1. substrate-free 1L 2H-MoSe2 with one Y adatom: HSE (remark: the defect holds the carrier little better than the perfect sheet does; the same atoms are lower as another defect; such values missed their lab check) (0/-1) level relative to the valence band maximum 2.08 eV, (0/-1) level's depth below the conduction band minimum -0.10 eV, vacuum-referenced (0/-1) charge transition level -3.64 eV
2. diamond cubic Si, Y_{i} defect, spin magnetic moments of 2 and 3 μB in charge states +1 and 0, respectively: HSE (remark: the spin is unsure) (+1/0) level relative to the valence band maximum 0.93 eV, (+1/0) level's depth below the conduction band minimum 0.21 eV